Compound, Case, Functional, Remark, Lower limit of log10 of the uptake rate on Cu(111) over that on SiOCH (150 °C), Upper limit of log10 of the uptake rate on Cu(111) over that on SiOCH (150 °C)
"bare Cu(111) vs. methylated amorphous SiO2 standing in for SiOCH, σ(Si-CH3) = 2.8 nm⁻², σ(OH) = 1.4 nm⁻²", "initial uptake of bis(ethylcyclopentadienyl)ruthenium after the inhibitor hexafluoroacetylacetone (enol) (100 Pa; a layer with a one-molecule gap in each cell wherever it stays), at 10 Pa precursor", transition-state theory on r2SCAN+rVV10 (no better than guessing on published processes), "this method missed its lab check on sticking probabilities; first steps on ideal surfaces, not a film's selectivity; one patch of a glass that a learned potential made; the limits are for a further step that takes 1 s or no time; the slab may have a lower form; this approach missed its lab check on selectivity; uptake on Cu(111) may be too high; uptake on SiOCH may be too high", 12.5, 22.8